RPA@PBEsol//r2SCAN+rVV10 gives H2S adsorbed on bare α-quartz SiO2(0001), closed by siloxane bridges (coverage 0.70 per nm², intact) (remark: not checked against measurements) an adsorption energy E_ads (negative = exothermic) of -0.13 eV.
LDA on r2SCAN+rVV10 geometries gives a freestanding (110)-oriented tetragonal HfO2 (P42/nmc) thin film with a thickness of 6 cation layers (indexed to lattice parameters 3.6, 3.6 and 5.2 Å, both faces N-substituted, each with 1 × (2 N for 3 O) per 26 Å² cell) (remark: not checked against measurements) a total energy of the corresponding bulk phase relative to the bulk m-phase (P21/c) of 114.6 meV per cation.
harmonic transition-state theory on RPBE//rev-vdW-DF2 predicts that bond cleavage in CH3I* yielding CH3* and I* on the Mo/N-terminated (001) facet of β-phase Mo2N has a log10 of the forward rate constant in s⁻¹ at 200 °C of 9.8, a log10 of the forward rate constant in s⁻¹ at 300 °C of 10.4, a log10 of the forward rate constant in s⁻¹ at 400 °C of 10.8, a lg(k_rev/s⁻¹) at 300 °C, site-normalised, unit coverages of -3.6 and a reactive sticking coefficient at 300 °C (log10) of -1.6.
binary-encounter-Bethe (BEB) theory on Hartree-Fock orbitals with an ωB97M-V threshold gives gaseous RuF(CO) (name: carbonylfluororuthenium) (remark: not checked against measurements; its ionization threshold is unsure; Hartree-Fock's electronic state may differ from DFT's) a total cross section for ionization by electron impact at 70 eV of 8.29 Å², a total cross section for ionization by electron impact at 100 eV of 8.53 Å², a total cross section for ionization by electron impact at 200 eV of 7.43 Å², a total cross section for ionization by electron impact at 500 eV of 4.72 Å² and a total cross section for ionization by electron impact at 1000 eV of 2.96 Å².
DFT-r2SCAN gives an O atom (bonded to 3 In and 1 Ga; 2.98 Å from the defect) at an O vacancy holding one H (charge +1; as H on metal; the missing O was bonded to 1 In and 2 Ga; nearest metals Ga at 1.8 Å, In at 2.3 Å, Ga at 2.7 Å, In at 3.6 Å and In at 3.6 Å) in amorphous multicomponent oxide with In, Ga and Zn cations in a mole ratio of 4:1:1 (remark: not checked against measurements; a learned potential made the glass; without the cell's charged background, about 0.2 eV higher per unit of positive charge; with the core hole its sign may differ) an initial-state ΔBE(O 1s) vs. the O mean in the defect-free film of 0.26 eV and an initial-state O 1s core-level binding energy shift relative to the same atom in the defect-free structure of 0.05 eV.
RPBE//rev-vdW-DF2 gives the reaction Ni(acac)2* → Ni(CH3C(O)CHC(CH2)O)(acac)* + H* on Si-terminated NiSi2(111) (acac: acetylacetonate) (remark: a lower path, on which other bonds change too, may exist; the barrier may be too low, as DFT didn't follow the whole path; the reactant is unbound in this method, so this means little) an activation barrier relative to the adsorbed reactant of 1.83 eV.
RPBE//rev-vdW-DF2 gives the reaction Rh(cod)(Cp)* → Rh(Cp)* + cod* on Rh(111) precovered with 5.1 O per nm² (1.57 nm² cell, cod: 1,5-cyclooctadiene) (remark: DFT didn't follow the whole path; the reactant is unbound in this method, so this means little) an activation barrier relative to the adsorbed reactant of 1.85 eV.
DFT-r2SCAN predicts that F-doped amorphous In-Zn-O (one F_O, In:Zn = 5:1) (4-fold O site, pre-defect distances 1.97/2.01 Å to Zn and 2.16/2.18 Å to In) (remark: a learned potential made the glass; not checked against measurements; one site in one model) has a ΔE for filling V_O with ½F2 (q = 0 → +1, EF = E_CBM, negative if favorable) of -5.73 eV and a ΔE for filling V_O with ½F2 (q = +2 → +1, EF = E_CBM, negative if favorable) of -4.21 eV.
PBEsol at r2SCAN's lattice predicts that the N-Ge pair (N(O)–Ge(Y)) in cubic yttria (Ia-3) (charge 0, C1 symmetry, local vibrational mode: the only one found about its light atoms, mainly a stretch of Ge-N) (remark: its lab check passed, but had no case like this; the defect has a further local mode, which wasn't calculated) has a harmonic vibrational frequency of 679 cm⁻¹.
DD-PBE0 predicts that one N atom replacing one O atom in a-InGaZnO4 (oxygen site, original nearest neighbors: Zn 1.96 Å, In 2.03 Å, In 2.08 Å) (remark: a learned potential made the glass; not checked against measurements, and a related check on crystals missed; one site in one model) has a (-1/+1) thermodynamic transition level below the conduction band edge of 1.21 eV and a (-1/+1) thermodynamic transition level above the valence band edge of 2.12 eV.
LDA on r2SCAN+rVV10 geometries gives an unsupported (010) nanosheet comprising 4 cationic layers of orthorhombic Pca21-ZrO2 (polar axis [001], no adsorbates) (remark: not checked against measurements) a surface formation energy (mean of both faces) of 1.91 J/m², an E − E(bulk monoclinic P21/c) of 839.2 meV per cation, a total energy of the corresponding bulk phase relative to the bulk m-phase (P21/c) of 40.1 meV per cation and a vacuum-level difference ΔE_vac between the two sides (absolute value) of 0.00 eV.
r2SCAN+rVV10//rev-vdW-DF2 predicts that SiClCH3* dissociation into CH3* and SiCl* on Ru(0001) (remark: the same calculation in rev-vdW-DF2 missed its lab check) has an activation barrier relative to the adsorbed reactant of 0.68 eV.
RPBE gives a Mn-on-Al substitution in θ-copper dialuminide (I4/mcm) (remark: not checked against measurements) a V_rel of -2.4 Å3, a local magnetic moment on the solute atom of 3.5 μB, a total magnetization change on defect formation of 3.6 μB, a formation energy sensitivity to equibiaxial tensile strain in the (001) plane, ∂E_form/∂ε of -3 meV/% and a ∂E_form/∂ε for [100] uniaxial loading with free lateral relaxation, tensile strain positive of -1 meV/%.
rev-vdW-DF2 predicts that Ni/Si-terminated NiSi(111) with one Ni atom 0.5 Å below the surface replaced by Mo (indexed with b < a < c) (remark: this method missed its lab check on pure metals) has an E_sub (Mo from Mo(s), Ni to FM Ni(s)) of 1.66 eV and an energy of segregation from the corresponding site 4.0 Å deep to this site (negative if favorable) of 0.24 eV.
rev-vdW-DF2//r2SCAN+rVV10 gives the reaction SiH2Cl2(g) → SiH2Cl* + Cl* (dissociative adsorption; SiH2Cl goes to the Ge atom and Cl to the Si atom) at two bonded surface atoms (bare Si and bare Ge) on Si(110) surface with all other surface sites capped by H (1.25 nm² surface cell) (remark: r2SCAN+rVV10 missed its lab check on barriers) an Ea from the adsorbed state of 0.22 eV, a transition-state energy relative to the separated reactants of -0.13 eV, an Ea,rev of 1.68 eV and a ΔE‡_overall, largest rise from any state to a subsequent one of 0.22 eV.
ωB97M-V//r2SCAN+rVV10 predicts that ethanethiol adsorbed on clean GaAs(110) (coverage 0.74 × 10¹⁴ cm⁻², molecular state) (remark: the same calculation in r2SCAN+rVV10 missed its lab check) has an adsorption energy E_ads (negative = exothermic) of -1.00 eV.